At the r2SCAN+U level, Gd4Mo4O11 (space group Pbam) shows an electron DOS effective mass of 7.0 mₑ, a Nc at 300 K of 4.6e+20 cm^-3, an energy offset of the next same-spin conduction band of 0.01 eV, a mh* of 5.8 mₑ, a DOS effective mass m*_DOS (holes) of 6.5 mₑ and an effective density of states in the valence band at 300 K of 4.2e+20 cm^-3.
According to r2SCAN+rVV10, Sn2SiSe4 (space group P21/c) has an electron DOS effective mass of 0.95 mₑ, a Nc at 300 K of 2.3e+19 cm^-3, a splitting between the lowest and second-lowest conduction bands of 0.09 eV, a mh* of 0.56 mₑ, a DOS effective mass m*_DOS (holes) of 0.60 mₑ and an effective density of states in the valence band at 300 K of 1.2e+19 cm^-3.
At the r2SCAN+U+rVV10 level, NH4NiPO4·6H2O (space group Pmn21) shows an electron DOS effective mass of 14 mₑ, a Nc at 300 K of 1.3e+21 cm^-3, an energy offset of the next same-spin conduction band of 0.00 eV, an opposite-spin CB edge relative to the overall CB minimum of 0.25 eV, a mh* of 4.7 mₑ and a DOS effective mass m*_DOS (holes) of 2.8 mₑ.
According to r2SCAN+rVV10, LaCeH2Br4 (space group P-6m2) has an electron DOS effective mass of 28 mₑ, a Nc at 300 K of 3.7e+21 cm^-3, an energy offset of the next same-spin conduction band of 0.00 eV, a DOS effective mass m*_DOS (holes) of 18 mₑ, an effective density of states in the valence band at 300 K of 1.9e+21 cm^-3 and an energy separation to the next valence band of the same spin of 0.00 eV.
At the r²SCAN level, CsH2PO3Se (space group Cm) shows an electron DOS effective mass of 0.46 mₑ, a Nc at 300 K of 7.8e+18 cm^-3, a splitting between the lowest and second-lowest conduction bands of 1.01 eV, a mh* of 5.0 mₑ, a DOS effective mass m*_DOS (holes) of 10 mₑ and an effective density of states in the valence band at 300 K of 8.2e+20 cm^-3.
According to r²SCAN, Li3MnTi2S6 (space group C2/m) has an electron DOS effective mass of 3.6 mₑ, a Nc at 300 K of 1.7e+20 cm^-3, an energy offset of the next same-spin conduction band of 0.10 eV, a mh* of 2.5 mₑ, a DOS effective mass m*_DOS (holes) of 6.9 mₑ and an effective density of states in the valence band at 300 K of 4.5e+20 cm^-3.
At the r2SCAN+rVV10 level, C26H31N3O6 (space group P1) shows an electron DOS effective mass of 9.7 mₑ, a Nc at 300 K of 7.5e+20 cm^-3, a splitting between the lowest and second-lowest conduction bands of 0.95 eV, a mh* of 19 mₑ, a DOS effective mass m*_DOS (holes) of 8.9 mₑ and an effective density of states in the valence band at 300 K of 6.7e+20 cm^-3.
At the r²SCAN level, EuB5O7F3 (space group Cmc21) shows an electron DOS effective mass of 0.40 mₑ, a Nc at 300 K of 6.3e+18 cm^-3, an energy offset of the next same-spin conduction band of 0.81 eV, an opposite-spin CB edge relative to the overall CB minimum of 0.13 eV, a DOS effective mass m*_DOS (holes) of 35 mₑ and an effective density of states in the valence band at 300 K of 5.2e+21 cm^-3.
At the r²SCAN level, Na4Ga2S5 (space group P21/c) shows an electron DOS effective mass of 0.32 mₑ, a Nc at 300 K of 4.5e+18 cm^-3, a splitting between the lowest and second-lowest conduction bands of 0.20 eV, a mh* of 1.6 mₑ, a DOS effective mass m*_DOS (holes) of 1.9 mₑ and an effective density of states in the valence band at 300 K of 6.7e+19 cm^-3.
At the r2SCAN+rVV10 level, Rb3KTl2Br6 (space group C2/m) shows an electron DOS effective mass of 0.59 mₑ, a Nc at 300 K of 1.1e+19 cm^-3, a splitting between the lowest and second-lowest conduction bands of 0.95 eV, a mh* of 6.7 mₑ, a DOS effective mass m*_DOS (holes) of 13 mₑ and an effective density of states in the valence band at 300 K of 1.2e+21 cm^-3.
At the r²SCAN level, NaCaNbO4 (space group Cmcm) shows an electron DOS effective mass of 0.64 mₑ, a Nc at 300 K of 1.3e+19 cm^-3, a splitting between the lowest and second-lowest conduction bands of 0.52 eV, a mh* of 2.1 mₑ, a DOS effective mass m*_DOS (holes) of 2.8 mₑ and an effective density of states in the valence band at 300 K of 1.2e+20 cm^-3.
According to r²SCAN, Ca3B2N4 (space group C2/m) has an electron DOS effective mass of 2.0 mₑ, a Nc at 300 K of 6.9e+19 cm^-3, a splitting between the lowest and second-lowest conduction bands of 0.57 eV, a mh* of 1.1 mₑ, a DOS effective mass m*_DOS (holes) of 1.3 mₑ and an effective density of states in the valence band at 300 K of 3.8e+19 cm^-3.
At the r2SCAN+rVV10 level, FeC6H2O4N2·2H2O (space group P-1) shows an electron DOS effective mass of 1.2 mₑ, a Nc at 300 K of 3.1e+19 cm^-3, an energy offset of the next same-spin conduction band of 0.58 eV, a mh* of 7.2 mₑ, a DOS effective mass m*_DOS (holes) of 8.9 mₑ and an effective density of states in the valence band at 300 K of 6.7e+20 cm^-3.
At the r²SCAN level, Cu2MgSe2 (space group P21) shows an electron DOS effective mass of 0.22 mₑ, a Nc at 300 K of 2.5e+18 cm^-3, a splitting between the lowest and second-lowest conduction bands of 0.82 eV, a mh* of 0.74 mₑ, a DOS effective mass m*_DOS (holes) of 3.2 mₑ and an effective density of states in the valence band at 300 K of 1.4e+20 cm^-3.
At the r2SCAN+U level, Sr5Ca3Mn5Ti3O24 (space group P1) shows an electron DOS effective mass of 1.3 mₑ, a Nc at 300 K of 3.9e+19 cm^-3, an energy offset of the next same-spin conduction band of 0.18 eV, an opposite-spin CB edge relative to the overall CB minimum of 0.00 eV, a mh* of 2.5 mₑ and a DOS effective mass m*_DOS (holes) of 4.2 mₑ.
According to r2SCAN+U, Ca2HfWO6 (space group P21/c) has an electron DOS effective mass of 4.2 mₑ, a Nc at 300 K of 2.2e+20 cm^-3, an energy offset of the next same-spin conduction band of 0.00 eV, a mh* of 5.4 mₑ, a DOS effective mass m*_DOS (holes) of 10 mₑ and an effective density of states in the valence band at 300 K of 8e+20 cm^-3.
According to r2SCAN+rVV10, RbAuNpTe3 (space group Cmcm) has an electron DOS effective mass of 7.6 mₑ, a Nc at 300 K of 5.3e+20 cm^-3, an energy offset of the next same-spin conduction band of 0.00 eV, a mh* of 1.3 mₑ, a DOS effective mass m*_DOS (holes) of 3.6 mₑ and an effective density of states in the valence band at 300 K of 1.7e+20 cm^-3.
According to r2SCAN+U, CoPO4 (space group Pna21) has an electron DOS effective mass of 9.0 mₑ, a Nc at 300 K of 6.8e+20 cm^-3, an energy offset of the next same-spin conduction band of 0.00 eV, a mh* of 9.6 mₑ, a DOS effective mass m*_DOS (holes) of 9.1 mₑ and an effective density of states in the valence band at 300 K of 6.9e+20 cm^-3.
According to r2SCAN+rVV10, Ag2MgSiSe4 (space group I-42m) has an electron DOS effective mass of 0.17 mₑ, a Nc at 300 K of 1.8e+18 cm^-3, a splitting between the lowest and second-lowest conduction bands of 1.43 eV, a mh* of 1.1 mₑ, a DOS effective mass m*_DOS (holes) of 2.8 mₑ and an effective density of states in the valence band at 300 K of 1.2e+20 cm^-3.
At the r²SCAN level, Li4YOsO6 (space group C2) shows an electron DOS effective mass of 11 mₑ, a Nc at 300 K of 9.5e+20 cm^-3, an energy offset of the next same-spin conduction band of 0.02 eV, a mh* of 7.9 mₑ, a DOS effective mass m*_DOS (holes) of 6.4 mₑ and an effective density of states in the valence band at 300 K of 4e+20 cm^-3.
According to r2SCAN+rVV10, Rb5PTe (space group P4/mmm) has an electron DOS effective mass of 0.22 mₑ, a Nc at 300 K of 2.6e+18 cm^-3, a splitting between the lowest and second-lowest conduction bands of 0.77 eV, a mh* of 1.0 mₑ, a DOS effective mass m*_DOS (holes) of 1.0 mₑ and an effective density of states in the valence band at 300 K of 2.5e+19 cm^-3.
At the r²SCAN level, LiPtInO4 (space group Imma) shows an electron DOS effective mass of 0.65 mₑ, a Nc at 300 K of 1.3e+19 cm^-3, a splitting between the lowest and second-lowest conduction bands of 0.67 eV, a mh* of 2.0 mₑ, a DOS effective mass m*_DOS (holes) of 2.4 mₑ and an effective density of states in the valence band at 300 K of 9.1e+19 cm^-3.
According to r²SCAN, CsNaTc2O8 (space group R-3m) has an electron DOS effective mass of 11 mₑ, a Nc at 300 K of 8.9e+20 cm^-3, a splitting between the lowest and second-lowest conduction bands of 0.00 eV, a mh* of 6.4 mₑ, a DOS effective mass m*_DOS (holes) of 12 mₑ and an effective density of states in the valence band at 300 K of 1e+21 cm^-3.
At the r2SCAN+rVV10 level, Cs3RbNp2Te6 (space group C2/m) shows an electron DOS effective mass of 11 mₑ, a Nc at 300 K of 8.6e+20 cm^-3, an energy offset of the next same-spin conduction band of 0.10 eV, a mh* of 1.4 mₑ, a DOS effective mass m*_DOS (holes) of 2.3 mₑ and an effective density of states in the valence band at 300 K of 8.5e+19 cm^-3.